Crystal  Space group  System  Method  Remark  Result
Nb3W5  Im-3m  (110) facet  r²SCAN  on the NbW3 side of (110), nearest to W  barrier to splitting gaseous H2 in r2SCAN 0.032 eV
Cu2HgSnTe3S  Cm  -  HSE  -  complexity factor of the holes in HSE06 0.8; hole mass in HSE06, in the lightest direction 0.23 mₑ; hole mass in HSE06, in the heaviest direction 0.85 mₑ; least vertical distance from the holes' band to the next, near its edge, in HSE06 0.04 eV; assured complexity factor of the holes in HSE06 0.8; assured density-of-states mass of the holes in HSE06 0.36 mₑ
Cu2B2Se3S  C2  -  DD-RSH-CAM with spin-orbit coupling  -  theoretical band gap 2.60 eV
calcium ferrite-type CaAl2O4  Pnma  -  QSGW  -  least direct gap by QSGW 9.71 eV